* HfMn3 in P3m1: DFT-r2SCAN electrons per atom (filled shells, Hf 5d) 3.3, band centre from the Fermi level (filled shells, Hf 5d) -2.08 eV, electrons per atom (filled shells, Mn 3d) 5.6, band centre from the Fermi level (filled shells, Mn 3d) -2.98 eV
* SrCa6O(PO4)4 in R-3m, No. 166: DFT-r2SCAN electrons per atom (filled shells, P 3p) 1.0, band centre from the valence band top (filled shells, P 3p) -5.68 eV, electrons per atom (filled shells, O 2p) 5.2, band centre from the valence band top (filled shells, O 2p) -3.24 eV
* C26H36Cd2N2S6 in P-1, No. 2: r2SCAN+rVV10 electrons per atom (filled shells, N 2p) 2.3, band centre from the valence band top (filled shells, N 2p) -7.73 eV, electrons per atom (filled shells, H 1s) 0.7, band centre from the valence band top (filled shells, H 1s) -6.83 eV, electrons per atom (filled shells, Cd 4d) 10, band centre from the valence band top (filled shells, Cd 4d) -8.11 eV
* KSF5 in Cc, No. 9: DFT-r2SCAN electrons per atom (filled shells, K 3p) 6.0, band centre from the valence band top (filled shells, K 3p) -10.80 eV, electrons per atom (filled shells, S 3p) 1.8, band centre from the valence band top (filled shells, S 3p) -6.21 eV, electrons per atom (filled shells, F 2p) 5.4, band centre from the valence band top (filled shells, F 2p) -3.62 eV
* Ba2NiCoN2 in Pmmm, No. 47: DFT-r2SCAN electrons per atom (filled shells, N 2p) 4.4, band centre from the Fermi level (filled shells, N 2p) -3.48 eV
* Ca2Au4ZnSn3 in P-4m2: DFT-r2SCAN electrons per atom (filled shells, Sn 5p) 3.4, band centre from the Fermi level (filled shells, Sn 5p) -3.11 eV
* FeRh2Zn in P4/mmm, No. 123: DFT-r2SCAN electrons per atom (filled shells, Fe 3d) 6.4, band centre from the Fermi level (filled shells, Fe 3d) -3.64 eV, electrons per atom (filled shells, Rh 4d) 8.6, band centre from the Fermi level (filled shells, Rh 4d) -2.40 eV, electrons per atom (filled shells, Zn 3d) 10, band centre from the Fermi level (filled shells, Zn 3d) -6.88 eV
* ZrTaMn4 in R3m, No. 160: DFT-r2SCAN electrons per atom (filled shells, Zr 4d) 3.3, band centre from the Fermi level (filled shells, Zr 4d) -2.13 eV, electrons per atom (filled shells, Ta 5d) 4.1, band centre from the Fermi level (filled shells, Ta 5d) -2.04 eV, electrons per atom (filled shells, Mn 3d) 5.7, band centre from the Fermi level (filled shells, Mn 3d) -2.78 eV
* Ce5Al in P6/mmm, No. 191: DFT-r2SCAN electrons per atom (filled shells, Ce 5d) 2.5, band centre from the Fermi level (filled shells, Ce 5d) -1.36 eV, electrons per atom (filled shells, Ce 4f) 1.1, band centre from the Fermi level (filled shells, Ce 4f) -0.44 eV, electrons per atom (filled shells, Al 3p) 1.8, band centre from the Fermi level (filled shells, Al 3p) -1.64 eV
* Sc3HfNi8 in R3m, No. 160: DFT-r2SCAN electrons per atom (filled shells, Sc 3d) 2.0, band centre from the Fermi level (filled shells, Sc 3d) -2.40 eV, electrons per atom (filled shells, Hf 5d) 3.2, band centre from the Fermi level (filled shells, Hf 5d) -2.75 eV, electrons per atom (filled shells, Ni 3d) 8.8, band centre from the Fermi level (filled shells, Ni 3d) -2.18 eV
* Fe3Pd12Cu in P4/mmm, No. 123: DFT-r2SCAN electrons per atom (filled shells, Fe 3d) 6.3, band centre from the Fermi level (filled shells, Fe 3d) -4.06 eV, electrons per atom (filled shells, Pd 4d) 9.3, band centre from the Fermi level (filled shells, Pd 4d) -2.90 eV, electrons per atom (filled shells, Cu 3d) 9.8, band centre from the Fermi level (filled shells, Cu 3d) -2.11 eV
* Sc6Pd5Ga in Cmmm, No. 65: DFT-r2SCAN electrons per atom (filled shells, Ga 4p) 2.8, band centre from the Fermi level (filled shells, Ga 4p) -2.43 eV
* Y2NiPdC in P4/mmm: DFT-r2SCAN electrons per atom (filled shells, Y 4d) 2.0, band centre from the Fermi level (filled shells, Y 4d) -2.54 eV, electrons per atom (filled shells, Ni 3d) 8.7, band centre from the Fermi level (filled shells, Ni 3d) -2.51 eV, electrons per atom (filled shells, Pd 4d) 9.4, band centre from the Fermi level (filled shells, Pd 4d) -3.08 eV
* Ca2Ni2Ga in C2/c, No. 15: DFT-r2SCAN electrons per atom (filled shells, Ni 3d) 9.0, band centre from the Fermi level (filled shells, Ni 3d) -1.56 eV, electrons per atom (filled shells, Ga 4s) 1.5, band centre from the Fermi level (filled shells, Ga 4s) -6.45 eV, electrons per atom (filled shells, Ga 4p) 3.0, band centre from the Fermi level (filled shells, Ga 4p) -2.37 eV
* europium(II) tetraborate (EuB4O7) in Pmn2_1, No. 31: DFT-r2SCAN electrons per atom (filled shells, O 2p) 4.1, band centre from the valence band top (filled shells, O 2p) -7.49 eV
* Rh6Zn2B in Fm-3m, No. 225: DFT-r2SCAN electrons per atom (filled shells, Rh 4d) 8.3, band centre from the Fermi level (filled shells, Rh 4d) -2.64 eV, electrons per atom (filled shells, Zn 3d) 10, band centre from the Fermi level (filled shells, Zn 3d) -6.90 eV, electrons per atom (filled shells, B 2p) 2.3, band centre from the Fermi level (filled shells, B 2p) -5.15 eV